| crystal | space group | theory | result |
|---|---|---|---|
| PbTi<sub>2</sub>O<sub>6</sub> | C2/m, no. 12 | DFT-r2SCAN | hole effective mass at 7° from the c axis 0.90 mₑ; m<sub>h</sub>* (∥ b) 3.8 mₑ; hole effective mass at 7° from the a* axis 3.8 mₑ |
| Tl<sub>3</sub>PO<sub>4</sub> | P6<sub>3</sub>, no. 173 | DFT-r2SCAN | basal-plane hole effective mass 1.9 mₑ; hole effective mass along c 0.84 mₑ |